DFT results

| Compound | System | Theory | Remark | Result |
|---|---|---|---|---|
| polar Pca2₁ phase of HfO2 with 3.12 cat.% Mg and compensating vacancies on 1.56% of O sites | (111) film, +3% biaxial strain, Hf31MgO63 SQS cell, homogeneous polarization switching via Pbcm with O crossing the cation planes | GGA-PBEsol | not checked against measurements | polarization switching barrier 170.6 meV per formula unit; energy difference between the reversed and initial states at fixed dopant positions -4.2 meV per formula unit; Psp (half the switching charge along c) 73.7 μC cm⁻² |
| gaseous Ni(EtCp)2 | name: bis(ethylcyclopentadienyl)nickel | r2SCAN-D4//ωB97X-D3(BJ) | - | IP_vert 6.10 eV; ionization energy (adiabatic) 5.76 eV |
| gaseous cyclo[CH(CH3)CH2CH2CH2CH2] | - | PBE0-D3(BJ) | - | shortest C-H interatomic distance 1.090 Å; maximum carbon–hydrogen bond distance 1.10 Å; shortest C-C bond length 1.510 Å; upper end of the C-C bond length range 1.55 Å |
| N substituting for one Mo atom at a depth of 1.2 Å in Si-terminated hexagonal MoSi2(10-11) | N moves off-site on relaxation | r2SCAN+rVV10 on rescaled rev-vdW-DF2 geometries | the same calculation in rev-vdW-DF2 missed its lab check on pure metals | substitution energy of N for Mo (N referenced to gas-phase NH3 minus 3/2 H2, Mo to solid Mo) 1.83 eV; impurity segregation energy, E(this site) − E(same site type 4.6 Å deep) -2.89 eV |